First-principles data

Task: estimate the LDA result for Mg4AlIn3 [R-3m].
Answer: formation energy from the elements -0.07 eV per atom

Q: What does SevenNet-0 (machine-learned potential) give for ScAl2GaO6 [R3]?
A: The formation energy from the elements is -2.84 eV per atom.